Calculated properties

We ran PBEsol on r2SCAN+rVV10 geometries on a shorted FeCAP made of (001)-oriented Pca21 HfO2 and (111)-oriented, carbon-terminated TiC electrodes (8 cation planes thick, rock-salt TiC strained to fit the film, single domain, polarization counted from cubic fluorite) (remark: not checked against measurements; an electrode reconstructed; an interface reacted) and found that its normal component of the electric field within the film (negative if directed against the polarisation) is 6.5 MV/cm.

When β-Ga2O3 (C2/m) with 4.17% P occupancy of the Ga sublattice (N_P = 1.6×10²¹ cm⁻³) (ordered array of neutral impurities, 4 nearest-neighbor O, pure host's r2SCAN lattice, local symmetry C_s, spin-orbit coupling neglected) is calculated with HSE06 on r2SCAN geometries (remark: not checked against measurements; another form is close in energy, and other methods may prefer it), the computed mean energy of the in-gap impurity band above the valence band maximum is 2.78 eV, the computed lower edge of the in-gap impurity band relative to the VBM is 2.52 eV, the computed energy above the VBM of the top of the impurity band in the bandgap is 2.84 eV, the occupancy of the in-gap impurity band is 100 %, the P-projected weight of the in-gap impurity band is 35 % and the weight on the first coordination shell of P of the impurity band (IB) within the bandgap is 44 %.

When a C atom (in a molecule with no bond to the surface; bonded to 3 H and C; one of 4 alike) of intact adsorbed Si(OEt)4 on α-cristobalite SiO2(101) with 2.4 OSiMe3 and 2.4 OH per nm² (coverage 0.61 per nm²) is calculated with HSE06 ΔSCF on r2SCAN+rVV10 geometries (remark: its lab check passed, but had no case like this; one of several forms of this termination), the C 1s binding energy (referenced to the vacuum level of the adsorbate-free surface, calibrated to one measured line) is 289.71 eV.

When MoO2Cl2 on hydroxylated m-ZrO2 (-111) with 2.3 on-top OH, 2.3 bridging OH and 2.3 co-adsorbed H2O molecules per nm² (associative (non-dissociative) adsorption at 0.75 nm⁻²) is calculated with r2SCAN+rVV10 (remark: a bond of the surface opens), the deformation energy of the substrate is 1.68 eV, the deformation energy of the adsorbate is 2.25 eV, the adsorbate-surface interaction energy relative to the deformed fragments is -6.25 eV, the nonlocal correlation contribution to the adsorption energy (dispersion) is -0.56 eV, the ΔZPE_ads is 0.03 eV and the highest-frequency harmonic mode of the adsorbate is 996 1/cm.

When germanium on the gallium site at the undissociated basal-plane screw dislocation in gallium mononitride (P6_3mc) (Burgers vector 1/3⟨11-20⟩, line along ⟨11-20⟩, core structure: shuffle set, in the middle of a six-membered ring, one defect per 12.7 Å of line) is calculated with HSE06 on r2SCAN geometries (remark: not checked against measurements), the stable q (core site, E_F − E_V = E_g/2) is 1 e, the ground-state charge of the defect in bulk material away from the dislocation, E_F at the middle of the band gap is 1 e and the core-site defect level (+1/-1) above bulk E_v is 2.65 eV.

When an In atom (neighbours O at 2.11, 2.14, 2.20, 2.24 and 2.32 Å; H at 1.87 Å; nearest metal Ga at 3.02 Å; 1.87 Å from the defect) at an O vacancy with one H 2.5 Å away (charge 0; as H on metal; the missing O was bonded to 1 In and 3 Ga; the metals nearest to the vacant site are Ga at 1.8 Å, Ga at 2.0 Å, Ga at 2.3 Å, In at 2.6 Å and Ga at 3.2 Å) in amorphous indium gallium oxide with an atomic In:Ga ratio of 1:2 is calculated with DFT-r2SCAN (remark: not checked against measurements; a learned potential made the glass; this method's Ga and In couplings were 30 to 70% too small in two measured radicals; the isotropic part lacks core polarization; this form is never the stable one in HSE06), the ¹¹⁵In hyperfine tensor average (A_xx + A_yy + A_zz)/3 is -56.2 MHz, the smallest-magnitude eigenvalue of the In-115 hyperfine matrix is -50.9 MHz, the intermediate-magnitude principal value of the ¹¹⁵In hyperfine tensor is -58.4 MHz and the principal hyperfine parameter A_ii of ¹¹⁵In (largest in magnitude) is -59.4 MHz.

When an O vacancy holding one H in amorphous In-Ga-Sn oxide (In:Ga:Sn = 4:1:1) (mean over sites) is calculated with HISS (remark: a learned potential made the glass; not checked against measurements; some of its traps are shallow in r2SCAN, and may ionise in a larger cell; leaves out sites that trap nothing; at some sites another trap is over 1 eV lower), the (−1/+1) transition level below the conduction band is -0.61 eV and the energy of the conduction band minimum relative to the (+1/-1) transition level, after any downhill hop at each charge is -0.79 eV.

We ran DFT-HSE06 on W substituting for Zn near the a-HfO2/a-InGaZn4O7 interface (distance from interface 1 into the amorphous InGaZn4O7: 2.7 Å) (remark: one site in one model; shallow levels aren't counted; includes a wider rearrangement of the stack) and found that its stable defect charge from VBM to CBM of amorphous InGaZn4O7 is 4 e.